DFT results

Q: What does HSE06 give for C₃H₆N₁₀O₂ (space group Pc)?
A: The computed band gap is 3.34 eV.

Task: estimate the r²SCAN+rVV10 result for FrAgPaS₃ (space group Cmcm).
Answer: mean Bader charge (Fr) 0.83 e, mean Bader charge (Ag) 0.28 e, mean Bader charge (Pa) 2.21 e and mean Bader charge (S) -1.10 e